First-principles data

Crystal & Functional & Remark & Result \\
\hline
single Cu adatom on 1.5% biaxially tensile-strained Rh(111) & transition-state theory on RPBE with PBEsol's prefactor & not checked against measurements; only a scale, as the barrier is under 3 kT & single-path hopping rate in the most favorable direction at 250 °C 2e+11 s⁻¹; single-path hopping rate in the most favorable direction at 400 °C 3.4e+11 s⁻¹ \\
a single Mo adatom on one layer of pseudomorphic Pt on W(110) & transition-state theory on RPBE with r2SCAN+rVV10's prefactor & not checked against measurements; functionals disagree on its spin; the added element's arrangement is assumed & single-path hopping rate in the most favorable direction at 25 °C 160 s⁻¹; single-path hopping rate in the most favorable direction at 100 °C 21000 s⁻¹; single-path hopping rate in the most favorable direction at 250 °C 5.3e+06 s⁻¹; single-path hopping rate in the most favorable direction at 400 °C 1.1e+08 s⁻¹ \\
single Cu adatom on Re(1 ML, pseudomorphic)/Ru(0001) & transition-state theory on RPBE with r2SCAN+rVV10's prefactor & not checked against measurements; the added element's arrangement is assumed; only a scale, as the barrier is under 3 kT & single-path hopping rate in the most favorable direction at 250 °C 1.5e+11 s⁻¹; single-path hopping rate in the most favorable direction at 400 °C 2.6e+11 s⁻¹ \\
single Ir atom adsorbed on Co(0001) & transition-state theory on RPBE & the same calculation in r2SCAN+rVV10 missed its lab check on barriers; only a scale, as the barrier is under 3 kT & single-path hopping rate in the most favorable direction at 400 °C 1.4e+11 s⁻¹ \\
single adsorbed Cu atom on Cu(100) surface-alloyed with Zn to 25% of the top layer & transition-state theory on RPBE with r2SCAN+rVV10's prefactor & not checked against measurements; the added element's arrangement is assumed & single-path hopping rate in the most favorable direction at 25 °C 25000 s⁻¹; single-path hopping rate in the most favorable direction at 100 °C 1.1e+06 s⁻¹; single-path hopping rate in the most favorable direction at 250 °C 8.1e+07 s⁻¹; single-path hopping rate in the most favorable direction at 400 °C 8.8e+08 s⁻¹ \\
single Ta adatom on clean Si(100)-p(2×2) with buckled dimers & transition-state theory on rev-vdW-DF2 with r2SCAN+rVV10's prefactor & the same calculation in r2SCAN+rVV10 missed its lab check on barriers & single-path hopping rate in the most favorable direction at 25 °C 1.2e-24 s⁻¹; single-path hopping rate in the most favorable direction at 100 °C 2.7e-17 s⁻¹; single-path hopping rate in the most favorable direction at 250 °C 6.6e-09 s⁻¹; single-path hopping rate in the most favorable direction at 400 °C 0.00030 s⁻¹ \\
single Ti adatom on 1 ML pseudomorphic Ti/Ta(110) & transition-state theory on RPBE with PBEsol's prefactor & not checked against measurements; functionals disagree on its spin; the added element's arrangement is assumed; only a scale, as the barrier is under 3 kT & single-path hopping rate in the most favorable direction at 25 °C 4e+11 s⁻¹; single-path hopping rate in the most favorable direction at 100 °C 5.8e+11 s⁻¹; single-path hopping rate in the most favorable direction at 250 °C 8.9e+11 s⁻¹; single-path hopping rate in the most favorable direction at 400 °C 1.1e+12 s⁻¹ \\
single Mo atom adsorbed on Pd(111) & transition-state theory on r2SCAN+rVV10 with PBEsol's prefactor & this method missed its lab check on barriers; functionals disagree on its spin; the slab's magnetism may be an artefact; only a scale, as the barrier is under 3 kT & single-path hopping rate in the most favorable direction at 100 °C 3.8e+11 s⁻¹; single-path hopping rate in the most favorable direction at 250 °C 7.5e+11 s⁻¹; single-path hopping rate in the most favorable direction at 400 °C 1.1e+12 s⁻¹ \\